Relaxed structures from a DFT study of a Mo vacancy near the interface of amorphous HfO2 on monolayer MoS2

They can include metastable forms and reference structures, such as a clean host or a free molecule. Learned potentials proposed many of the starting structures, and made any amorphous part.

A periodic cell (H8Hf46Mo15O96S32, charge +3, net moment 1 μB), relaxed in r2SCAN+rVV10:
197
Lattice="12.6898 0 0 0 10.9897 0 0 0 19.6023" pbc="T T T"
S 3.197 6.597 1.417
S 1.6 9.44 1.445
S 0.032 1.216 1.519
S 6.524 1.236 1.516
S 1.609 3.922 1.535
S 4.826 3.875 1.544
S 8.04 3.948 1.54
S 11.179 3.95 1.526
S 6.461 6.62 1.451
S 0.048 6.685 1.496
S 9.601 6.703 1.522
S 7.976 9.497 1.512
S 11.15 9.472 1.501
S 9.632 1.233 1.569
S 4.808 9.517 1.62
S 3.287 1.177 1.774
Mo 3.122 8.406 2.943
Mo 4.821 5.79 3.022
Mo 6.472 8.41 2.981
Mo 0.046 8.525 3.048
Mo 1.555 0.286 3.083
Mo 11.179 0.279 3.108
Mo 8.007 0.361 3.076
Mo 0.05 3.028 3.112
Mo 6.473 3.041 3.111
Mo 3.159 3.064 3.118
Mo 9.615 3.069 3.115
Mo 1.637 5.766 3.061
Mo 8.015 5.791 3.073
Mo 11.178 5.787 3.076
Mo 9.572 8.554 3.059
S 4.797 9.977 3.639
S 4.815 3.966 4.621
S 0.072 6.704 4.623
S 3.25 6.714 4.581
S 6.383 6.709 4.596
S 9.588 6.724 4.63
S 1.665 9.411 4.598
S 7.923 9.448 4.58
S 11.162 9.428 4.61
S 0.039 1.188 4.673
S 9.604 1.227 4.662
S 6.483 1.311 4.675
S 1.619 3.976 4.685
S 8.031 4.008 4.66
S 11.185 3.992 4.666
S 3.086 1.196 4.755
O 2.474 1.405 6.143
H 8.11 10.072 6.736
H 10.531 8.07 6.837
O 11.258 10.801 7.123
H 8.305 3.49 7.154
O 11.41 7.935 7.212
O 11.319 2.598 7.318
O 8.53 10.675 7.357
Hf 9.978 1.214 7.473
H 5.593 5.5 7.483
O 6.082 6.343 7.551
O 2.821 6.665 7.646
O 3.687 9.925 7.804
O 8.238 2.887 7.915
O 4.624 4.007 7.889
O 1.293 10.012 7.92
O 0.642 4.946 7.986
Hf 2.463 0.763 8.262
O 4.538 1.225 8.271
Hf 2.824 4.77 8.28
O 2.005 2.831 8.38
O 10.493 4.957 8.421
Hf 11.922 6.277 8.354
O 6.905 9.002 8.527
Hf 12.078 9.645 8.471
Hf 2.575 8.376 8.565
Hf 5.96 2.707 8.671
Hf 12.616 3.083 8.732
Hf 5.358 10.314 8.832
O 0.531 7.819 8.956
O 6.889 0.749 9.227
O 0.286 1.141 9.233
Hf 6.553 7.05 9.292
O 9.886 0.689 9.385
O 8.507 6.433 9.43
Hf 8.499 10.034 9.417
O 4.601 8.075 9.528
O 10.118 8.84 9.459
O 6.833 4.497 9.61
Hf 8.966 4.403 9.667
O 2.568 0.286 10.246
O 3.041 5.26 10.209
O 10.715 3.182 10.378
O 11.666 6.478 10.376
O 12.521 9.829 10.468
O 5.368 2.592 10.553
O 0.447 3.764 10.582
O 2.358 8.273 10.662
O 5.217 10.614 10.77
O 8.078 2.735 10.93
O 7.84 8.536 10.869
Hf 9.591 7.339 10.968
O 5.784 6.271 11.113
Hf 0.599 0.629 11.198
Hf 3.896 7 11.242
Hf 0.236 7.99 11.171
Hf 9.778 1.606 11.255
O 8.324 10.974 11.293
Hf 6.551 1.108 11.403
O 9.702 5.298 11.394
Hf 6.182 4.227 11.623
Hf 2.213 4.044 11.741
Hf 11.673 4.7 11.74
Hf 3.451 10.3 11.839
O 0.901 5.609 12.058
O 11.042 8.23 12.107
O 11.499 0.88 12.204
O 1.464 2.195 12.329
O 4.288 4.227 12.424
O 4.51 8.618 12.435
O 1.517 10.347 12.489
Hf 7.691 9.351 12.766
O 4.007 0.711 13.007
O 6.351 2.476 13.016
O 7.586 4.765 13.05
O 8.709 7.437 13.012
O 0.917 7.987 13.027
O 3.153 6.552 13.132
O 9.238 1.785 13.239
O 6.555 10.924 13.158
O 11.8 3.599 13.399
O 9.385 9.888 13.524
O 11.609 6.189 13.696
O 2.142 4.156 13.787
Hf 10.575 0.453 14.148
Hf 1.172 6.19 14.07
Hf 10.492 8.016 14.082
Hf 0.786 2.59 14.264
Hf 7.988 3.097 14.29
O 5.444 6.019 14.262
Hf 4.396 7.786 14.311
Hf 5.341 0.99 14.431
Hf 7.485 6.367 14.429
O 6.582 8.388 14.365
Hf 1.027 9.547 14.387
Hf 4.06 4.559 14.527
O 11.683 9.697 14.5
O 1.205 0.587 14.764
O 2.97 9.152 14.857
O 4.21 2.569 15.163
Hf 11 4.85 15.25
O 9.432 6.254 15.169
O 11.888 1.774 15.39
O 0.357 4.638 15.414
O 0.706 7.649 15.393
O 6.98 1.848 15.534
O 9.641 3.319 15.461
O 7.266 4.618 15.546
O 2.865 5.973 15.516
O 5.125 10.427 15.673
O 9.604 0.596 15.835
O 9.45 8.776 15.899
O 1.699 2.656 16.183
O 4.658 7.906 16.354
O 11.428 6.552 16.506
O 7.3 7.083 16.546
Hf 6.433 9.006 16.52
O 4.707 4.576 16.643
O 1.08 9.728 16.696
Hf 0.72 0.758 16.803
Hf 3.295 9.571 16.869
Hf 10.66 2.133 17.074
Hf 3.674 2.498 17.146
Hf 9.63 7.178 17.145
O 11.247 4.115 17.229
Hf 0.276 7.785 17.304
O 7.53 10.504 17.255
O 2.768 0.586 17.376
Hf 0.648 4.043 17.37
Hf 6.633 5.15 17.352
Hf 9.726 10.22 17.383
O 11.505 0.184 17.476
Hf 7.184 1.584 17.507
Hf 3.222 6.036 17.504
O 5.24 1.575 17.932
O 1.075 5.973 17.931
O 2.503 7.975 17.852
O 11.151 8.524 17.96
O 12.674 2.264 18.085
O 7.186 3.479 18.142
O 2.697 4.043 18.118
O 9.165 1.358 18.218
O 8.624 5.668 18.206
O 5.06 9.529 18.189
H 9.039 4.854 18.516
O 5.092 6.243 18.527
O 8.698 8.589 18.487
H 5.254 10.439 18.478
H 5.259 7.155 18.801
H 9.142 8.372 19.316

A periodic cell (H8Hf46Mo15O96S32, charge +3, net moment 1 μB), relaxed in r2SCAN+rVV10:
197
Lattice="12.6898 0 0 0 10.9897 0 0 0 19.6023" pbc="T T T"
S 11.777 1.201 1.466
S 10.187 3.945 1.518
S 0.706 3.958 1.466
S 2.328 6.662 1.511
S 11.802 6.684 1.482
S 0.713 9.424 1.47
S 10.219 9.459 1.536
S 2.294 1.232 1.644
S 8.629 1.222 1.572
S 3.929 3.991 1.609
S 7.064 4.003 1.607
S 8.618 6.718 1.593
S 7.063 9.466 1.646
S 5.511 6.705 1.671
S 5.291 1.135 2.238
S 3.907 9.651 2.174
Mo 0.649 0.287 3.033
Mo 11.817 3.033 3.032
Mo 0.701 5.755 3.046
Mo 11.818 8.525 3.049
Mo 10.257 0.305 3.096
Mo 8.641 3.046 3.144
Mo 2.249 3.103 3.088
Mo 10.234 5.783 3.073
Mo 2.147 8.391 3.109
Mo 7.268 0.27 3.243
Mo 5.536 3.26 3.242
Mo 3.872 5.825 3.175
Mo 7.101 5.796 3.218
Mo 8.679 8.536 3.154
Mo 5.61 8.403 3.256
S 5.33 1.142 4.332
S 3.842 9.61 4.281
S 2.334 1.168 4.522
S 11.859 1.237 4.603
S 0.664 3.946 4.633
S 10.279 3.966 4.632
S 11.826 6.674 4.59
S 10.297 9.445 4.643
S 0.664 9.458 4.639
S 3.805 3.989 4.741
S 2.212 6.661 4.7
S 8.733 6.706 4.721
S 8.781 1.266 4.763
S 7.139 3.996 4.812
S 5.475 6.655 4.807
S 7.145 9.421 4.798
O 2.17 1.21 6.043
H 10.897 8.165 6.778
H 8.291 10.028 6.783
H 8.609 3.515 7.145
O 11.549 10.79 7.104
O 11.733 7.98 7.225
O 11.56 2.609 7.336
O 8.856 10.585 7.325
Hf 10.249 1.194 7.433
H 5.943 5.521 7.477
O 6.446 6.356 7.544
O 3.154 6.666 7.618
O 3.981 9.909 7.745
O 4.942 4.026 7.85
O 8.517 2.888 7.88
O 1.597 9.972 7.903
O 0.939 4.962 7.963
Hf 2.728 0.744 8.194
O 4.818 1.232 8.151
Hf 3.135 4.771 8.242
O 2.31 2.826 8.281
Hf 12.213 6.29 8.34
O 10.776 4.978 8.404
O 7.186 9.014 8.517
Hf 12.385 9.657 8.462
Hf 6.259 2.719 8.64
Hf 2.884 8.362 8.559
Hf 0.237 3.081 8.683
Hf 5.644 10.33 8.789
O 0.842 7.804 8.963
O 7.17 0.759 9.168
O 0.595 1.131 9.186
O 10.167 0.692 9.338
Hf 6.853 7.067 9.298
O 8.799 6.432 9.44
Hf 8.797 10.015 9.4
O 4.888 8.074 9.513
O 10.416 8.838 9.467
O 7.128 4.491 9.591
Hf 9.264 4.405 9.655
O 2.865 0.278 10.182
O 3.337 5.255 10.177
O 11.008 3.182 10.363
O 11.957 6.477 10.364
O 5.647 2.587 10.513
O 0.751 3.749 10.539
O 0.134 9.832 10.458
O 2.661 8.28 10.663
O 5.506 10.626 10.724
O 8.369 2.724 10.899
O 8.127 8.531 10.856
Hf 9.892 7.334 10.968
O 6.075 6.27 11.101
Hf 0.903 0.635 11.171
Hf 10.073 1.601 11.226
Hf 4.187 6.993 11.242
Hf 0.532 7.988 11.161
O 8.614 10.976 11.257
Hf 6.842 1.11 11.372
O 10.005 5.29 11.386
Hf 6.466 4.221 11.594
Hf 2.509 4.044 11.719
Hf 11.974 4.689 11.711
Hf 3.744 10.288 11.792
O 1.199 5.609 12.034
O 11.346 8.228 12.103
O 11.8 0.88 12.17
O 1.764 2.197 12.309
O 4.572 4.235 12.397
O 4.818 8.627 12.409
O 1.817 10.358 12.465
Hf 7.989 9.353 12.754
O 4.303 0.69 12.973
O 6.637 2.476 12.973
O 7.875 4.762 13.007
O 9.012 7.438 12.993
O 1.216 7.993 13.019
O 3.452 6.571 13.132
O 6.853 10.928 13.127
O 9.543 1.781 13.206
O 12.107 3.604 13.378
O 9.692 9.893 13.492
O 11.912 6.196 13.689
O 2.436 4.163 13.768
Hf 10.883 0.453 14.123
Hf 1.468 6.196 14.06
Hf 10.787 8.016 14.078
Hf 8.283 3.096 14.244
O 5.732 6.024 14.241
Hf 1.087 2.597 14.252
Hf 4.724 7.814 14.301
O 6.888 8.387 14.345
Hf 5.625 0.968 14.411
Hf 7.776 6.36 14.396
Hf 1.331 9.551 14.375
Hf 4.354 4.559 14.511
O 11.98 9.693 14.5
O 1.5 0.59 14.749
O 3.269 9.151 14.849
O 4.493 2.557 15.141
O 9.72 6.25 15.149
Hf 11.292 4.856 15.234
O 12.186 1.784 15.37
O 9.934 3.321 15.43
O 0.649 4.646 15.407
O 1.016 7.652 15.394
O 7.255 1.866 15.484
O 7.549 4.598 15.5
O 3.152 5.955 15.509
O 5.434 10.412 15.659
O 9.903 0.607 15.803
O 9.681 8.787 15.874
O 1.988 2.663 16.177
O 4.974 7.911 16.34
O 11.701 6.598 16.471
O 7.576 7.028 16.479
O 4.999 4.553 16.623
Hf 6.781 8.986 16.561
O 1.373 9.732 16.691
Hf 1.015 0.762 16.789
Hf 3.616 9.573 16.857
Hf 10.954 2.139 17.053
Hf 3.968 2.515 17.13
Hf 9.886 7.191 17.125
O 11.53 4.133 17.212
O 7.806 10.593 17.154
O 3.081 0.592 17.35
Hf 6.929 5.141 17.31
Hf 0.531 7.81 17.29
O 11.791 0.178 17.434
Hf 0.931 4.054 17.367
Hf 9.986 10.248 17.363
Hf 7.485 1.622 17.451
Hf 3.503 6.05 17.482
O 2.807 7.982 17.842
O 1.334 6.004 17.906
O 5.555 1.636 17.959
O 11.339 8.538 17.959
O 0.259 2.263 18.062
O 7.561 3.502 18.113
O 2.97 4.064 18.1
O 9.467 1.338 18.198
O 8.899 5.71 18.218
O 5.383 9.519 18.172
O 8.716 8.604 18.307
O 5.392 6.213 18.491
H 5.586 10.411 18.499
H 9.296 4.898 18.556
H 5.56 7.105 18.822
H 8.646 8.404 19.245

A periodic cell (H8Hf46Mo15O96S32, charge +2), relaxed in r2SCAN+rVV10:
197
Lattice="12.6898 0 0 0 10.9897 0 0 0 19.6023" pbc="T T T"
S 12.193 6.627 1.446
S 1.15 9.369 1.445
S 12.128 1.153 1.459
S 1.091 3.857 1.457
S 10.551 3.88 1.525
S 2.739 6.524 1.467
S 4.307 9.214 1.503
S 10.591 9.414 1.506
S 2.678 1.117 1.625
S 8.95 1.162 1.638
S 4.366 3.756 1.576
S 7.424 3.848 1.643
S 5.924 6.607 1.624
S 8.999 6.664 1.565
S 7.361 9.489 1.652
Mo 1.032 0.257 2.99
Mo 12.191 2.969 3.034
Mo 1.089 5.683 3
Mo 2.739 8.376 3.009
Mo 12.223 8.462 3.003
Mo 10.634 0.235 3.098
S 5.194 0.684 3.072
Mo 2.65 2.997 3.078
Mo 4.301 5.65 3.085
Mo 10.626 5.739 3.054
Mo 9.033 8.495 3.105
Mo 9.021 2.985 3.176
Mo 7.479 5.716 3.174
Mo 5.834 8.411 3.17
Mo 7.536 0.27 3.3
Mo 5.934 2.995 3.269
S 1.139 9.384 4.536
S 2.649 1.104 4.583
S 12.247 1.16 4.6
S 1.064 3.894 4.607
S 10.668 3.937 4.634
S 2.662 6.569 4.57
S 12.245 6.639 4.564
S 4.218 9.235 4.65
S 10.673 9.368 4.597
S 4.214 3.87 4.7
S 5.841 6.58 4.692
S 9.096 6.671 4.675
S 7.45 9.338 4.731
S 9.168 1.173 4.772
S 7.484 3.95 4.799
S 5.949 1.183 4.902
O 2.296 1.227 6.075
H 10.874 8.182 6.693
H 8.285 10.021 6.766
O 11.428 10.813 7.122
H 8.481 3.533 7.168
O 11.651 7.997 7.234
O 11.467 2.619 7.345
O 8.716 10.633 7.373
Hf 10.141 1.218 7.462
H 5.813 5.556 7.496
O 6.336 6.374 7.593
O 3.022 6.69 7.665
O 8.408 2.922 7.92
O 4.826 4.063 7.902
O 1.482 10.01 7.937
O 3.863 9.964 7.866
O 0.824 4.991 8.005
Hf 2.63 0.779 8.221
O 4.721 1.28 8.208
O 2.189 2.858 8.315
Hf 3.016 4.802 8.283
O 10.683 4.99 8.443
Hf 12.105 6.32 8.366
Hf 12.274 9.686 8.478
Hf 2.769 8.392 8.592
O 7.077 9.034 8.569
Hf 6.148 2.76 8.681
Hf 0.116 3.112 8.711
Hf 5.559 10.384 8.815
O 0.726 7.836 9.001
O 7.074 0.806 9.214
O 0.472 1.163 9.213
Hf 6.739 7.085 9.335
O 10.063 0.708 9.375
Hf 8.698 10.033 9.431
O 8.699 6.452 9.473
O 4.775 8.051 9.544
O 10.313 8.852 9.489
O 7.02 4.526 9.639
Hf 9.158 4.428 9.687
O 2.744 0.34 10.234
O 3.226 5.279 10.22
O 10.905 3.202 10.389
O 11.852 6.505 10.399
O 0.018 9.868 10.481
O 5.541 2.621 10.555
O 0.646 3.767 10.576
O 2.551 8.317 10.693
O 5.399 10.651 10.747
O 8.269 2.751 10.931
O 8.033 8.553 10.891
Hf 9.79 7.352 10.999
Hf 0.795 0.67 11.192
O 5.97 6.299 11.156
Hf 0.42 8.029 11.188
O 8.509 0.009 11.288
Hf 9.969 1.623 11.252
Hf 4.078 7.018 11.268
Hf 6.738 1.14 11.399
O 9.903 5.309 11.42
Hf 6.357 4.253 11.636
Hf 11.873 4.714 11.74
Hf 2.403 4.064 11.755
Hf 3.628 10.326 11.815
O 1.096 5.628 12.069
O 11.238 8.262 12.132
O 11.691 0.91 12.203
O 1.654 2.222 12.348
O 4.464 4.262 12.436
O 4.705 8.661 12.427
O 1.702 10.383 12.492
Hf 7.889 9.383 12.779
O 4.198 0.729 12.99
O 6.537 2.506 13.004
O 7.776 4.792 13.039
O 8.913 7.463 13.023
O 1.109 8.017 13.045
O 6.746 10.956 13.148
O 9.434 1.808 13.236
O 3.346 6.599 13.174
O 11.997 3.631 13.408
O 9.586 9.922 13.525
O 11.805 6.223 13.718
O 2.328 4.188 13.801
Hf 1.364 6.222 14.092
Hf 10.685 8.043 14.107
Hf 10.778 0.483 14.152
Hf 0.979 2.624 14.284
Hf 8.182 3.127 14.274
O 5.627 6.056 14.274
Hf 4.623 7.853 14.316
Hf 5.519 1.008 14.429
Hf 7.673 6.391 14.426
O 6.789 8.414 14.357
Hf 1.223 9.576 14.402
O 11.874 9.724 14.524
Hf 4.243 4.597 14.551
O 1.394 0.617 14.775
O 3.161 9.181 14.869
O 4.386 2.589 15.164
O 9.617 6.279 15.179
Hf 11.187 4.884 15.267
O 12.079 1.81 15.397
O 0.541 4.669 15.436
O 0.898 7.679 15.418
O 7.157 1.89 15.502
O 9.828 3.349 15.461
O 7.44 4.63 15.527
O 3.03 5.968 15.554
O 5.336 10.437 15.65
O 9.801 0.634 15.833
O 9.589 8.811 15.901
O 1.883 2.688 16.203
O 4.872 7.948 16.344
O 11.6 6.61 16.509
O 7.476 7.068 16.507
Hf 6.676 9.024 16.565
O 4.888 4.579 16.652
O 1.266 9.758 16.711
Hf 0.915 0.785 16.815
Hf 3.515 9.593 16.878
Hf 10.853 2.163 17.084
Hf 3.865 2.536 17.157
O 11.428 4.152 17.243
Hf 9.791 7.218 17.158
O 7.714 10.612 17.179
Hf 6.815 5.177 17.337
Hf 0.438 7.831 17.323
O 2.977 0.614 17.366
Hf 0.829 4.075 17.399
Hf 9.891 10.271 17.391
O 11.69 0.206 17.464
Hf 7.381 1.646 17.469
Hf 3.387 6.063 17.532
O 2.693 8.001 17.839
O 5.453 1.647 17.945
O 1.228 6.019 17.945
O 11.262 8.566 17.97
O 0.159 2.285 18.088
O 7.431 3.528 18.126
O 2.865 4.075 18.134
O 5.302 9.539 18.147
O 9.362 1.372 18.223
O 8.794 5.718 18.213
O 8.669 8.635 18.357
O 5.271 6.255 18.496
H 9.191 4.913 18.569
H 5.489 10.396 18.56
H 5.424 7.123 18.893
H 8.611 8.472 19.304

A periodic cell (H8Hf46Mo15O96S32, charge +2), relaxed in r2SCAN+rVV10:
197
Lattice="12.6898 0 0 0 10.9897 0 0 0 19.6023" pbc="T T T"
S 1.483 1.561 1.286
S 11.102 1.444 1.434
S 0.072 4.246 1.456
S 9.533 4.17 1.486
S 11.213 6.939 1.469
S 0.238 9.692 1.486
S 9.628 9.664 1.505
S 7.9 1.388 1.563
S 6.358 4.136 1.633
S 1.767 6.927 1.594
S 7.959 6.902 1.554
S 3.296 4.106 1.654
S 4.832 6.949 1.709
S 6.404 9.654 1.657
S 4.648 1.312 1.987
S 3.321 9.847 1.95
Mo 0.088 0.647 2.918
Mo 9.589 0.51 3.04
Mo 1.542 3.201 3.02
Mo 11.149 3.286 3.001
Mo 9.606 6.005 3.037
Mo 11.274 8.78 3.016
Mo 8.005 3.24 3.106
Mo 0.091 6.032 3.058
Mo 8.061 8.728 3.119
Mo 3.265 5.956 3.212
Mo 6.436 5.976 3.192
Mo 1.777 8.728 3.166
Mo 6.468 0.424 3.263
Mo 4.884 3.182 3.263
Mo 4.95 8.728 3.309
O 1.313 1.626 4.071
S 11.175 1.455 4.545
S 0.021 4.181 4.582
S 9.625 4.187 4.608
S 11.189 6.944 4.56
S 9.714 9.656 4.576
S 0.181 9.815 4.552
S 8.114 1.427 4.691
S 3.15 4.023 4.723
S 6.496 4.148 4.749
S 1.643 6.884 4.708
S 8.094 6.895 4.666
S 4.878 6.824 4.798
S 6.586 9.593 4.805
S 5.137 1.421 5.103
S 3.358 9.389 5.085
S 3.29 0.474 5.337
H 11.309 8.068 6.651
H 8.876 9.933 6.721
H 8.847 3.498 7.145
O 12.075 7.913 7.215
O 11.677 10.695 7.166
Hf 10.44 1.155 7.447
O 11.778 2.546 7.378
H 6.14 5.495 7.355
O 8.902 10.643 7.373
O 6.711 6.274 7.482
O 3.303 6.537 7.566
O 5.135 3.963 7.821
O 8.737 2.891 7.898
O 1.845 9.905 7.89
O 1.134 4.843 8.002
O 4.235 9.811 8.039
O 2.486 2.655 8.111
O 5.027 1.208 8.213
Hf 3.316 4.665 8.184
Hf 2.982 0.617 8.34
O 10.961 4.962 8.388
Hf 12.446 6.211 8.352
Hf 12.639 9.595 8.477
Hf 3.129 8.191 8.607
O 7.398 8.916 8.626
Hf 6.47 2.72 8.655
Hf 0.476 2.954 8.69
Hf 5.992 10.392 8.734
O 1.089 7.72 9.004
O 7.413 0.817 9.216
O 0.818 1.009 9.229
Hf 7.033 6.929 9.275
O 10.357 0.666 9.365
Hf 9.052 9.946 9.441
O 9.018 6.38 9.471
O 5.038 7.631 9.493
O 10.66 8.78 9.457
Hf 9.48 4.372 9.65
O 7.319 4.478 9.595
O 3.518 5.11 10.139
O 3.082 0.27 10.288
O 11.21 3.139 10.37
O 12.186 6.396 10.375
O 5.846 2.563 10.533
O 0.974 3.634 10.549
O 0.379 9.738 10.481
O 2.922 8.172 10.717
O 5.738 10.521 10.67
O 8.559 2.714 10.941
O 8.416 8.499 10.909
Hf 10.115 7.267 11
Hf 1.107 0.543 11.234
Hf 10.255 1.571 11.247
O 6.373 6.207 11.197
Hf 0.772 7.893 11.186
Hf 4.439 6.785 11.299
O 8.808 10.946 11.267
Hf 7.017 1.061 11.396
O 10.226 5.228 11.407
Hf 6.71 4.17 11.624
Hf 2.714 3.948 11.722
Hf 12.191 4.617 11.713
Hf 3.985 10.162 11.798
O 1.436 5.535 12.034
O 11.577 8.156 12.115
O 11.991 0.816 12.174
O 1.977 2.11 12.344
O 4.775 4.298 12.369
O 5.082 8.514 12.387
O 2.06 10.266 12.493
Hf 8.211 9.293 12.787
O 4.574 0.589 12.94
O 6.821 2.429 13.001
O 8.106 4.691 13.048
O 9.239 7.367 13.025
O 1.419 7.915 13.051
O 7.083 10.881 13.15
O 9.744 1.719 13.23
O 3.659 6.539 13.247
O 12.317 3.531 13.375
O 9.924 9.827 13.492
O 12.125 6.121 13.691
O 2.655 4.086 13.769
Hf 11.096 0.388 14.134
Hf 1.688 6.121 14.087
Hf 11.009 7.944 14.098
Hf 1.294 2.533 14.272
Hf 8.48 3.025 14.283
O 5.942 5.982 14.28
Hf 4.978 7.801 14.319
Hf 5.835 0.9 14.442
Hf 7.989 6.293 14.423
O 7.123 8.33 14.372
Hf 1.547 9.471 14.403
Hf 4.556 4.528 14.548
O 12.197 9.625 14.516
O 1.697 0.518 14.759
O 3.489 9.098 14.864
O 4.689 2.497 15.134
Hf 11.494 4.788 15.237
O 9.93 6.172 15.171
O 12.384 1.72 15.37
O 10.14 3.253 15.44
O 0.847 4.566 15.407
O 1.252 7.577 15.423
O 7.452 1.797 15.519
O 7.752 4.527 15.527
O 3.305 5.806 15.586
O 5.646 10.319 15.65
O 10.108 0.538 15.805
O 9.888 8.716 15.874
O 2.185 2.592 16.186
O 5.18 7.834 16.363
O 11.914 6.557 16.454
O 7.783 6.947 16.483
O 5.21 4.489 16.64
Hf 6.999 8.906 16.619
O 1.571 9.662 16.707
Hf 1.21 0.693 16.797
Hf 3.823 9.498 16.885
Hf 11.15 2.08 17.059
Hf 4.161 2.453 17.132
Hf 10.089 7.124 17.135
O 8.008 10.546 17.14
O 11.722 4.088 17.212
O 3.276 0.523 17.347
Hf 7.138 5.077 17.348
Hf 0.733 7.743 17.314
O 11.987 0.109 17.435
Hf 1.127 3.996 17.369
Hf 10.175 10.191 17.369
Hf 7.675 1.562 17.501
Hf 3.71 5.974 17.534
O 5.739 1.574 17.942
O 1.521 5.936 17.938
O 3.002 7.906 17.853
O 0.427 2.209 18.031
O 11.515 8.471 17.974
O 7.774 3.442 18.147
O 3.16 3.989 18.108
O 9.668 1.268 18.201
O 5.584 9.464 18.167
O 9.089 5.676 18.25
O 8.846 8.532 18.253
O 5.609 6.089 18.541
H 5.762 10.337 18.553
H 9.474 4.889 18.657
H 5.767 6.869 19.088
H 8.721 8.358 19.192
